At the transition-state theory on RPBE with r2SCAN+rVV10's prefactor level, a single Pd adatom at a densely packed step edge of Pt(100) (remark: the same calculation in r2SCAN+rVV10 missed its lab check on barriers) shows a rate per path of descending the step by a hop (25 °C) of 0.025 s⁻¹, a rate per path of descending the step by a hop (100 °C) of 17 s⁻¹, a rate per path of descending the step by a hop (250 °C) of 28000 s⁻¹ and a rate per path of descending the step by a hop (400 °C) of 1.7e+06 s⁻¹.

At the transition-state theory on r2SCAN+rVV10 with PBEsol's prefactor level, isolated Ag(ads) at step B (triangular microfacet) of Rh(111) (remark: this method missed its lab check on barriers; the slab's magnetism may be an artefact) shows a rate per path of descending the step by a hop (25 °C) of 2900 s⁻¹, a rate per path of descending the step by a hop (100 °C) of 160000 s⁻¹, a rate per path of descending the step by a hop (250 °C) of 1.5e+07 s⁻¹ and a rate per path of descending the step by a hop (400 °C) of 1.9e+08 s⁻¹.